Al2CLaMn2 (P4/mmm), neutral Al antisite on the Mn site (AlMn), 24-atom cell, from the pure elements; r2SCAN+rVV10 (remark: doubtful); E_form: 0.83 eV
Pd3Te4 (C2/m), neutral Pd vacancy (VPd) (8-fold site), 28-atom cell, Pd-rich; PET-OMat-S (machine-learned potential); E_form: 0.62 eV
Au7Pt (Fm-3m), neutral Au vacancy (VAu) (next to 12 Au), 32-atom cell, Pt-rich; r2SCAN+SOC; E_form: 0.43 eV
Cr2MnO8Te (Cmmm), neutral Cr vacancy (VCr), 24-atom cell, from the pure elements; BLYP (remark: not the ground state; doubtful: it includes the strain energy of another functional's geometry); E_form: 5.70 eV
ordered In0.2Ga0.8As (I-4m2), neutral As vacancy (VAs) (site 3 of 3), 30-atom cell, from the pure elements; DFT-PBEsol; E_form: 3.17 eV
K2PdNiH6 (P-3m1), neutral K interstitial, 30-atom cell, from the pure elements; DFT-PBEsol; E_form: 0.82 eV
Ga5Mg6N (R-3c), neutral Mg interstitial (Mg_i), 24-atom cell, from the pure elements; DFT-PBEsol; E_form: 1.07 eV
Al3In3P2Sb4 (P1), neutral Al antisite on the In site (AlIn) (next to 4 Sb), 24-atom cell, from the pure elements; DFT-r2SCAN; E_form: -0.36 eV
Al2C2V3W (P3m1), neutral vanadium antisite on the Al site (next to 6 Al, 3 V and 3 W), 32-atom cell, from the pure elements; MACE-MPA-0 (machine-learned potential); E_form: 0.88 eV
TiV2 (Fd-3m), neutral vanadium vacancy (Vac_V), 24-atom cell, Ti-rich; r2SCAN+rVV10 (remark: doubtful: it includes the strain energy of another functional's geometry); E_form: 0.97 eV
Au4Ba2Ge3Mg (P-4m2), neutral Mg antisite on the Au site (MgAu) (site 3 of 3), 30-atom cell, from the pure elements; SevenNet-0 (machine-learned potential); E_form: 0.86 eV
CaGaIn6 (P4/mmm), neutral B in an interstitial position (B_i), 32-atom cell, from the pure elements; r2SCAN+SOC; E_form: 1.63 eV